First-principles data

PdZrF6 (space group Fm-3m) by DFT (r2SCAN) → pressure derivative of the band gap -4.3 meV/GPa, theoretical hydrostatic deformation potential of the gap (dE_g/dlnV) 0.35 eV, theoretical logarithmic volume derivative of the minimum direct bandgap 0.34 eV, log-log slope of magnetic moment versus volume 0.02, K 81.9 GPa
BaZn(BO3)F (space group P-6) by DFT (r2SCAN) → pressure derivative of the band gap 38.1 meV/GPa, theoretical hydrostatic deformation potential of the gap (dE_g/dlnV) -3.48 eV, theoretical logarithmic volume derivative of the minimum direct bandgap -3.09 eV, K 91.3 GPa